gaseous Sb(SiMe3)3⁺ (doublet, cation of: tris(trimethylsilyl)antimony) was studied in ωB97X-D3(BJ), where its zero-point energy EZP equals 9.197 eV.
In–N bond cleavage in InCl₂(H₂O)-NH₂ (a cluster model of InN) by OH⁻ in aqueous solution (3 further explicit waters, etchant at 1 mol/L, hydrolysis) was studied in ωB97M-V/C-PCM//B3LYP-D4 (remark: this method missed its lab check; includes the metal's uptake of water; the metal may hold too few waters), where its free energy of the pre-reaction complex with respect to the isolated reactants at 25 °C equals -61.2 kJ/mol, its ΔG(separated reactants → TS) at 25 °C for In–N rupture equals -17.4 kJ/mol and its relative Gibbs energy of the post-reaction complex (25 °C, separated reactants as zero) equals -22.7 kJ/mol.
An interstitial argon atom in zircon (ZrSiO₄) was studied in r2SCAN meta-GGA (remark: the guest may have taken a host atom's site), where its distance between Ar and its nearest neighbor Zr in the +2 charge state equals 2.52 Å.
Within r²SCAN+rVV10, P21/c Hf₀.₅Zr₀.₅O₂ with 18.8% of the cations replaced by Ge (stress-free, one quasi-random Hf13Zr13Ge6O64 cell) (remark: the monoclinic phase is strongly distorted) is found to have a mean Born effective charge on Ge atoms of 4.23 e, a mean Born effective charge on Hf atoms of 5.13 e, a mean Born effective charge on Zr atoms of 5.24 e and a mean Born effective charge on O atoms of -2.50 e.
the reaction Ti(CH3CH(CH3)O)4(NH2)* → Ti(CH3CH(CH3)O)4(NH)* + H* on N/Ti-terminated TiN(100) was studied in r²SCAN+rVV10//rev-vdW-DF2 (remark: the same calculation in rev-vdW-DF2 missed its lab check), where its forward barrier Ea,fwd, referenced to the adsorbed reactant equals 1.42 eV.
Within r²SCAN+rVV10, wurtzite AlN co-doped with Zn (16.7% of cation sites) and Si (16.7% of cation sites) ((0001) film at +3% biaxial strain, one quasi-random Al32Zn8Si8N48 cell, single domain) is found to have an e33^clamped-ion of -0.41 C m⁻², an e33, ionic part of 2.17 C m⁻² and a C33 at fixed internal atomic coordinates of 437 GPa.
The reaction N-AlMe(OiPr)* + H → N-AlMe(OCMe2)* + H2 (hydrogen abstraction by a radical; following N-H* + AlMe2(OiPr) → N-AlMe(OiPr)* + CH4; the grafted Al is bonded to one N and one NH2 of the surface) on NH₂- and H-covered AlN(10-10), each outermost Al bearing one NH₂ and each outermost N one H (0.93 nm² cell) was studied in ωB97M-V//r²SCAN+rVV10 (remark: not checked against measurements; no saddle was found), where its ΔE‡_overall, largest rise from any state to a subsequent one, desorption step included equals 0.08 eV.
Within scalar-relativistic LDA, a neutral Mn atom interacting with a neutral Sn atom in vacuum (lowest electronic state found, head-on collision, by centre-of-mass energy) (remark: not checked against measurements) is found to have a turning-point distance for a collision energy of 1000 eV of 0.610 Å and a turning-point distance for a collision energy of 3000 eV of 0.4341 Å.